Crystal & Symmetry & Case & Theory & Remark & Result \\
\hline
rutile GeO2 & P42/mnm & +1% uniaxial strain along [001] & GGA-PBEsol & - & elastic strain energy 1.174 meV/atom; uniaxial stress (+ tensile, − compressive) 3.977 GPa \\
Sn2Pb2S2TeSe & Pm & +2.4% uniaxial strain along [100], other dimensions held & r2SCAN+rVV10 & - & elastic strain energy 2.020 meV/atom; uniaxial stress (+ tensile, − compressive) 0.914 GPa \\
Sr2AlO3H & I4mm & biaxial ε∥ = -3%, (110) plane & r2SCAN meta-GGA & doubtful: two programs disagree under PBEsol & elastic strain energy 19.69 meV/atom \\
NaAgYInI6 & R3 & biaxial ε∥ = +2%, (0001) plane & GGA-PBEsol & - & elastic strain energy 1.882 meV/atom; average in-plane stress (σxx + σyy)/2 (tensile > 0) 0.407 GPa \\
3R-AgInO2 & - & [11-20] axis strained uniaxially by +2% & DFT-LDA & - & elastic strain energy 2.287 meV/atom; uniaxial stress (+ tensile, − compressive) 2.536 GPa \\
SrTiO3 & R-3 & biaxial ε∥ = +1.5%, (10-10) plane & r2SCAN meta-GGA & - & elastic strain energy 3.833 meV/atom; average in-plane stress (σxx + σyy)/2 (tensile > 0) 3.044 GPa \\
KAuSe2 & P4/mbm & -2% biaxial strain in the (100) plane & PET-MAD-S 1.6 (machine-learned potential) & - & elastic strain energy 4.546 meV/atom; average in-plane stress (σxx + σyy)/2 (tensile > 0) -1.357 GPa \\
CaZr2TeO8 & Cmmm & biaxial ε∥ = +1.5%, (001) plane & r2SCAN+rVV10 & - & elastic strain energy 5.722 meV/atom; average in-plane stress (σxx + σyy)/2 (tensile > 0) 4.719 GPa \\
chalcopyrite CdSiP2 & - & +2% biaxial strain parallel to (100), zero out-of-plane strain & SevenNet-l3i5 (machine-learned potential) & - & elastic strain energy 7.923 meV/atom; average in-plane stress (σxx + σyy)/2 (tensile > 0) 2.788 GPa \\
ordered Hf0.5Zr0.5SiO4 & I-4 & biaxial ε∥ = -1.2%, (001) plane & optPBE-vdW & - & elastic strain energy 4.611 meV/atom; average in-plane stress (σxx + σyy)/2 (tensile > 0) -5.937 GPa \\
ordered CdSe0.25Te0.75 & Pm & biaxial ε∥ = -1.5%, (001) plane & r2SCAN meta-GGA & - & elastic strain energy 2.971 meV/atom; average in-plane stress (σxx + σyy)/2 (tensile > 0) -0.944 GPa \\
Cu2HgGeS2Te2 & Fmm2 & +1.6% biaxial strain parallel to (010), zero out-of-plane strain & PET-OMat-S (machine-learned potential) & - & elastic strain energy 4.482 meV/atom; average in-plane stress (σxx + σyy)/2 (tensile > 0) 1.747 GPa \\
CaWO4 & P2/c & +1.6% biaxial strain parallel to (100), zero out-of-plane strain & GGA-PBEsol & - & elastic strain energy 4.442 meV/atom; average in-plane stress (σxx + σyy)/2 (tensile > 0) 3.391 GPa \\
Ti2Sn3S7Se3 & P3m1 & [11-20] axis strained uniaxially by -1.5% & rVV10 & doubtful: the cells may differ in a second way, such as a distortion that only some of them made, so their differences needn't come from the stated change & elastic strain energy 1.623 meV/atom \\
rhombohedral KNbO3 & - & +2% biaxial strain parallel to (11-20), zero out-of-plane strain & r2SCAN meta-GGA & - & elastic strain energy 8.582 meV/atom; average in-plane stress (σxx + σyy)/2 (tensile > 0) 4.908 GPa \\
β-cristobalite SiO2 & I-42d & [110] axis strained uniaxially by +1% & r2SCAN+rVV10 & - & elastic strain energy -0.081 meV/atom; uniaxial stress (+ tensile, − compressive) 0.510 GPa \\